DFT results

GaAlNAs in P3m1 by DFT (PBE) -> density of states within about 0.4 eV of the Fermi level 0.141 states/eV per atom
GaBiSb2Se6 in P1, 1 + 1 superlattice by DFT (PBE) -> density 4.970 g/cm³, mean distance to the nearest neighbour 2.543 Å, lattice constant a 6.526 Å, lattice constant b 7.246 Å, lattice constant c 7.791 Å, mean distance from Bi to its 3 nearest neighbours 2.771 Å
H₂CaCdO₂Cl₂ in P3m1, superlattice, 1/1 stacking by DFT (r2SCAN) -> formation energy -1.81 eV/atom
HfZrTaNbS₈ in P2/m, superlattice, 1/1 stacking by PBE+D3(BJ) (remark: doubtful) -> density of states within about 0.4 eV of the Fermi level 0.369 states/eV per atom